When Al₂CoZr₆ (P6̄2m) is calculated with DFT (r2SCAN) (remark: the magnetic order is undecided), the net spin moment is 0.1 Bohr magnetons per atom.